{"formula": "reaction Ir(MeCp)(cod)* → Ir(cyclo[CCH2CH2CHCHCH2CH2CH])(MeCp)* + H* on Ir(211) precovered with 7.7 O per nm²", "case": "1.82 nm² cell, cod: 1,5-cyclooctadiene", "xc": "harmonic transition-state theory on RPBE//rev-vdW-DF2", "remark": "an adsorbed state may be short-lived; may be too fast, as any rise to the separated fragments isn't counted", "log10 of the forward rate constant in s⁻¹ (200 °C)": -42.0, "log10 of the forward rate constant in s⁻¹ (300 °C)": -33.0, "log10 of the forward rate constant in s⁻¹ (400 °C)": -26.7}
{"formula": "conversion of surface-bound Al(CH₃)₃Cl and Rh(PF₃)₂ into surface-bound Rh(CH₃)(PF₃)₂ and Al(CH₃)₂Cl on Rh(100)", "xc": "harmonic transition-state theory on RPBE//rev-vdW-DF2", "remark": "a ligand is bound by another atom than usual; only an estimate, as no saddle converged", "log10 of the forward rate constant in s⁻¹ (200 °C, per site at unit coverages)": 4.6, "log10 of the forward rate constant in s⁻¹ (300 °C, per site at unit coverages)": 6.1, "log10 of the forward rate constant in s⁻¹ (400 °C, per site at unit coverages)": 7.1}
{"formula": "reaction MoCp(CO)2(NO)* + O* → Mo(cyclo[CCHCHCHCH])(CO)2(NO)* + OH* on Mo(321) precovered with 10.8 O per nm²", "case": "supercell area of 1.67 nm²", "xc": "harmonic transition-state theory on r²SCAN+rVV10//rev-vdW-DF2", "remark": "the same calculation in rev-vdW-DF2 missed its lab check on clean surfaces' barriers; may be too fast, as any rise to the separated fragments isn't counted", "log10 of the forward rate constant in s⁻¹ (200 °C, per site at unit coverages)": -16.9, "log10 of the forward rate constant in s⁻¹ (300 °C, per site at unit coverages)": -11.7, "log10 of the forward rate constant in s⁻¹ (400 °C, per site at unit coverages)": -8.0}
{"formula": "reaction Ru(EtCp)(dmpd)* → Ru(cyclo[C(CH2CH3)CCHCHCH])(dmpd)* + H* on Ru(10-15) precovered with 1.2 (EtCp) per nm²", "case": "1.69 nm² cell, dmpd: 2,4-dimethylpentadienyl", "xc": "harmonic transition-state theory on optB88-vdW//rev-vdW-DF2", "remark": "the same calculation in rev-vdW-DF2 missed its lab check on clean surfaces' barriers; may be too fast, as any rise to the separated fragments isn't counted", "log10 of the forward rate constant in s⁻¹ (200 °C)": 1.3, "log10 of the forward rate constant in s⁻¹ (300 °C)": 3.2, "log10 of the forward rate constant in s⁻¹ (400 °C)": 4.6, "log10 of the reaction probability per collision from the gas (300 °C, if the layer doesn't block it)": 0.0}